{"compound": "Pt2Te (platinum telluride)", "space_group": "#194", "system": "uniaxial [1-100] strain of +4.5%, laterally clamped", "method": "r²SCAN", "remark": "without LO-TO splitting", "highest Γ-point phonon frequency [cm⁻¹]": 147}